Computed values

Calculations on Tm2Pt4CdIn (P4/mmm, no. 123) with PBE yield a volume of 19.1 Å3/atom.

Calculations on (S4)(PF6)2 (C2/m) (compare: mixture) with LDA against the same mixture yield an E(compound) − E(competing-phase mixture) in DFT-LDA of -27 meV per atom.

Calculations on Fr3AlCl6 (P21/c, no. 14) with r2SCAN+rVV10 yield a volume of 34.3 Å3/atom.

Calculations on Th2Co11Ni6 (R-3m, no. 166) with r2SCAN yield a crystallographic density Dx of 10.01 g/cm^3, a decomposition energy ΔEd (compound minus competing phases) of 12 meV per atom, an energy of cohesion of 4.98 eV atom⁻¹ and a DOS at the Fermi level of 0.78 per eV per atom.